Calculated properties

At the DFT-r2SCAN level, a (001)-oriented film of InTe (indium monotelluride) (ca. 9 Å thick) shows a calculated bandgap of 0.0 eV. According to HSE06@PBE, AlGa2PAs2 (Imm2) has a calculated bandgap of 1.8 eV. At the HSE06@PBE level, Tl3AsSe2S (Cm) shows a calculated bandgap of 0.7 eV. According to B3LYP, Na3CuI4 (P-43m) has a calculated bandgap of 3.9 eV.